Calculated properties

[PBEsol on HSE06 geometries] Si, interstitial Mn, charge 0, spin 3/2, about C3v symmetry, nucleus: Si with 4 Si at 2.32 to 2.35 Å, 4.8 Å from the atom with the most spin (remark: the isotropic part lacks core polarization): A_iso(²⁹Si) = -7.39 MHz, ²⁹Si anisotropic hyperfine parameter b (with A∥ = a + 2b) = -1.49 MHz